Calculated properties

Ca2Fe2Ge2N(010) (No. 12), film thickness 5.9 Å
functional: r²SCAN+rVV10
remark: doubtful: it includes the strain energy of another functional's geometry
surface energy: 1.44 J m-2

Y5ZrN6 (C2/m), (010) surface, 10.2 Å film
functional: r²SCAN+SOC
remark: doubtful: it includes the strain energy of another functional's geometry
surface energy: 2.16 J m-2

CsKCd2P2(11-20) (No. 164), film thickness 8.8 Å
functional: TPSS
remark: doubtful: it includes the strain energy of another functional's geometry
surface energy: 0.35 J m-2

NaBaHgBi(110) (No. 216), film thickness 8.5 Å
functional: HSE
surface energy: 0.37 J m-2

PtNiSb4(110) (No. 10), film thickness 6.3 Å
functional: r²SCAN+rVV10
surface energy: 0.86 J m-2

Gd2BiO2 (I4/mmm), (100) surface, 3.9 Å film
functional: PET-OMat-S (machine-learned potential)
surface energy: 0.72 J m-2

CaTaIr(100) (No. 129), film thickness 6.7 Å
functional: PET-MAD-S 1.6 (machine-learned potential)
surface energy: 1.70 J m-2

Ag2TeS2Se(010) (No. 36), film thickness 8.4 Å
functional: optB88-vdW
remark: doubtful: it includes the strain energy of another functional's geometry
surface energy: 0.25 J m-2

Ca5Au4Ge(110) (No. 123), film thickness 10.0 Å
functional: HISS
remark: doubtful: it includes the strain energy of another functional's geometry
surface energy: 0.62 J m-2

Mg6InGa5(010) (No. 12), film thickness 6.4 Å
functional: HSEsol
remark: doubtful: it includes the strain energy of another functional's geometry
surface energy: 0.82 J m-2

PdNiCu2(11-20) (No. 166), film thickness 5.2 Å
functional: EAM (force field)
surface energy: 1.75 J m-2

Co4Pd(10-11) (No. 166), film thickness 4.4 Å
functional: GGA-PBEsol
surface energy: 2.51 J m-2

Ti5Ru3(110) (No. 123), film thickness 10.8 Å
functional: LDA
remark: doubtful: it includes the strain energy of another functional's geometry
surface energy: 2.67 J m-2

Pb2Sn2S3Se(110) (No. 99), film thickness 8.8 Å
functional: HSE
surface energy: 0.19 J m-2

InGa3P3As (R3m), (11-20) surface, 5.9 Å film
functional: HSE
surface energy: 0.72 J m-2

Y3Au2Ge4(010) (No. 12), film thickness 8.7 Å
functional: LDA
remark: doubtful: it includes the strain energy of another functional's geometry
surface energy: 1.27 J m-2

SrScPd2Al(100) (No. 119), film thickness 8.5 Å
functional: r²SCAN
surface energy: 1.08 J m-2

Sc3Cu (Pnma), (001) surface, 9.0 Å film
functional: r²SCAN+D3(BJ)-ATM
surface energy: 1.85 J m-2

BaMgCu(100) (No. 129), film thickness 8.7 Å
functional: GGA-PBEsol
surface energy: 0.66 J m-2

TiNi2(10-10) (No. 194), film thickness 8.1 Å
functional: GGA-PBEsol
surface energy: 2.44 J m-2

InGaAl2O6(001) (No. 15), film thickness 10.4 Å
functional: SevenNet-l3i5+D3(BJ) (machine-learned potential)
surface energy: 1.18 J m-2

WMoAl2N4(11-20) (No. 156), film thickness 6.0 Å
functional: GGA-PBEsol
surface energy: 1.76 J m-2

K3BiO4(110) (No. 2), film thickness 7.6 Å
functional: PET-OMat-S (machine-learned potential)
surface energy: 0.35 J m-2

NiAu(001) (No. 129), film thickness 13.9 Å
functional: LDA
surface energy: 1.33 J m-2